Computed values

According to r2SCAN meta-GGA, cubic quadruple perovskite Mn7BiO12 has a theoretical density of 6.33 g/cm³, a decomposition energy (negative if stable) of 32 meV/atom, a crystal binding energy relative to isolated atoms of 4.91 eV per atom and a N(E_F) of 0.16 per eV per atom. At the r2SCAN+rVV10 level, BiIn3Te in P2_1/m shows a theoretical density of 7.10 g/cm³, a decomposition energy (negative if stable) of 81 meV/atom, a crystal binding energy relative to isolated atoms of 2.71 eV per atom and a N(E_F) of 0.02 per eV per atom. At the r2SCAN meta-GGA level, ErCuPb in P63mc shows a theoretical density of 11.14 g/cm³, a decomposition energy (negative if stable) of 29 meV/atom and a N(E_F) of 0.12 per eV per atom. Experimentally, GaLiSe2 (Pna21) has a density of 4.24 g/cm³ (single crystal, calculated from X-ray cell). At the r2SCAN+rVV10 level, chalcopyrite GaLiSe2 shows a theoretical density of 4.24 g/cm³ and a crystal binding energy relative to isolated atoms of 3.56 eV per atom. At the r2SCAN meta-GGA level, Cu4YGe2 in P4_2/mnm shows a theoretical density of 7.68 g/cm³, a decomposition energy (negative if stable) of 42 meV/atom, a crystal binding energy relative to isolated atoms of 4.27 eV per atom and a N(E_F) of 0.39 per eV per atom. At the r2SCANh level, La32PN31 in Pm-3m shows a theoretical density of 6.74 g/cm³ and a decomposition energy (negative if stable) of 35 meV/atom. At the r2SCAN meta-GGA level, delafossite CuPrO2 shows a theoretical density of 5.55 g/cm³ and a decomposition energy (negative if stable) of 35 meV/atom. According to r2SCAN meta-GGA, ThCeN2 in R-3m has a theoretical density of 9.73 g/cm³, a decomposition energy (negative if stable) of 0 meV/atom, a crystal binding energy relative to isolated atoms of 6.61 eV per atom and a N(E_F) of 0.54 per eV per atom. At the r2SCAN meta-GGA level, Rb2ZrTe3 in P21/c shows a theoretical density of 4.48 g/cm³, a decomposition energy (negative if stable) of -18 meV/atom and a crystal binding energy relative to isolated atoms of 3.56 eV per atom. According to r2SCAN+rVV10, Au7V in Fm-3m has a theoretical density of 17.39 g/cm³, a decomposition energy (negative if stable) of 86 meV/atom, a crystal binding energy relative to isolated atoms of 3.93 eV per atom and a N(E_F) of 0.43 per eV per atom. At the r2SCAN+rVV10 level, In2AgAsS2 in I-4m2 shows a theoretical density of 5.17 g/cm³, a decomposition energy (negative if stable) of 54 meV/atom and a crystal binding energy relative to isolated atoms of 3.41 eV per atom. At the r2SCAN+rVV10 level, PtPbTe in P2_13 shows a theoretical density of 12.05 g/cm³, a decomposition energy (negative if stable) of -26 meV/atom, a crystal binding energy relative to isolated atoms of 4.33 eV per atom and a N(E_F) of 0.18 per eV per atom. At the r2SCAN+rVV10 level, Zn3MgSe4 in Pmn2_1 shows a theoretical density of 4.77 g/cm³, a decomposition energy (negative if stable) of 18 meV/atom and a crystal binding energy relative to isolated atoms of 3.18 eV per atom. According to r2SCAN meta-GGA, SnCu5Y in Pnma has a theoretical density of 8.20 g/cm³, a decomposition energy (negative if stable) of 26 meV/atom, a crystal binding energy relative to isolated atoms of 4.10 eV per atom and a N(E_F) of 0.20 per eV per atom. According to r2SCAN meta-GGA, Hg5SeS4 in R3m has a theoretical density of 7.52 g/cm³, a decomposition energy (negative if stable) of 30 meV/atom, a crystal binding energy relative to isolated atoms of 1.88 eV per atom and a N(E_F) of 0.01 per eV per atom. At the r2SCAN+rVV10 level, Sc4Al2N in I4/mmm shows a theoretical density of 3.01 g/cm³, a decomposition energy (negative if stable) of 210 meV/atom, a crystal binding energy relative to isolated atoms of 4.97 eV per atom and a N(E_F) of 0.67 per eV per atom. As measured, BaAl2Si2O8 (C2/c) has a density of 3.4 g/cm³ (celsian, monoclinic). According to r2SCAN meta-GGA, BaAl2Si2O8 in C2/c has a theoretical density of 3.37 g/cm³, a decomposition energy (negative if stable) of -51 meV/atom and a crystal binding energy relative to isolated atoms of 6.45 eV per atom. At the r2SCAN meta-GGA level, VCsN2 in Fd-3m shows a theoretical density of 4.89 g/cm³, a decomposition energy (negative if stable) of -198 meV/atom and a crystal binding energy relative to isolated atoms of 4.69 eV per atom. According to r2SCAN+rVV10, La5Te4I in R-3m has a theoretical density of 6.56 g/cm³, a decomposition energy (negative if stable) of 29 meV/atom, a crystal binding energy relative to isolated atoms of 4.96 eV per atom and a N(E_F) of 0.65 per eV per atom. In experiments on SnHgCu2Te4 (tetragonal, I-42m), the density is 6.66 g/cm³ (directly measured, not X-ray). According to r2SCAN+rVV10, SnHgCu2Te4 in I-4 has a theoretical density of 6.69 g/cm³, a decomposition energy (negative if stable) of 5 meV/atom, a crystal binding energy relative to isolated atoms of 2.97 eV per atom and a N(E_F) of 0.04 per eV per atom. According to r2SCAN+rVV10, AgC4N3 in Ima2 has a theoretical density of 2.77 g/cm³, a decomposition energy (negative if stable) of 525 meV/atom and a crystal binding energy relative to isolated atoms of 5.54 eV per atom. According to r2SCAN meta-GGA, MgRh2Te4 in C2/m has a theoretical density of 6.72 g/cm³, a decomposition energy (negative if stable) of 177 meV/atom, a crystal binding energy relative to isolated atoms of 3.54 eV per atom and a N(E_F) of 0.59 per eV per atom. Experiment gives In2MgS4 (spinel, Fd-3m) a density of 4.132 g/cm³ (X-ray density). At the r2SCAN meta-GGA level, In2MgS4 in P4_122 shows a theoretical density of 4.08 g/cm³, a decomposition energy (negative if stable) of -7 meV/atom and a crystal binding energy relative to isolated atoms of 3.65 eV per atom. At the r2SCAN meta-GGA level, LiCu47Sn16 in Cm shows a theoretical density of 9.03 g/cm³, a decomposition energy (negative if stable) of 32 meV/atom, a crystal binding energy relative to isolated atoms of 3.68 eV per atom and a N(E_F) of 0.26 per eV per atom. At the r2SCAN meta-GGA level, PmSe in Fm-3m shows a theoretical density of 7.16 g/cm³, a decomposition energy (negative if stable) of -66 meV/atom and a N(E_F) of 0.49 per eV per atom. According to r2SCAN+rVV10, CdHgTe2 in I-42d has a theoretical density of 6.81 g/cm³, a decomposition energy (negative if stable) of 5 meV/atom and a crystal binding energy relative to isolated atoms of 2.10 eV per atom. At the r2SCAN meta-GGA level, Zn4CoSn3P16O48 in P1 shows a theoretical density of 3.44 g/cm³, a decomposition energy (negative if stable) of 68 meV/atom and a crystal binding energy relative to isolated atoms of 5.05 eV per atom. At the r2SCAN+rVV10 level, Cd2HgSe3 in Cc shows a theoretical density of 6.41 g/cm³, a decomposition energy (negative if stable) of 12 meV/atom and a crystal binding energy relative to isolated atoms of 2.47 eV per atom. At the r2SCAN meta-GGA level, Ti8N8H in F-43m (no spin) shows a theoretical density of 5.33 g/cm³, a crystal binding energy relative to isolated atoms of 6.27 eV per atom and a N(E_F) of 0.414 per eV per atom. At the r2SCAN meta-GGA level, Sc4SbS2 in Cmcm shows a theoretical density of 4.25 g/cm³, a decomposition energy (negative if stable) of 16 meV/atom, a crystal binding energy relative to isolated atoms of 5.09 eV per atom and a N(E_F) of 0.37 per eV per atom. In the lab, Mg2SiO4 (forsterite, Pnma) shows a density of 3.22 g/cm³ (theoretical density). At the r2SCAN meta-GGA level, Mg2SiO4 in Cmc21 shows a theoretical density of 3.85 g/cm³, a decomposition energy (negative if stable) of 208 meV/atom and a crystal binding energy relative to isolated atoms of 5.65 eV per atom. Measurements on Cr2O3 (R-3c) find a density of 5.22 g/cm³ (296 K, bulk). According to r2SCAN+U, α-Cr2O3 has a theoretical density of 5.20 g/cm³ and a decomposition energy (negative if stable) of -156 meV/atom.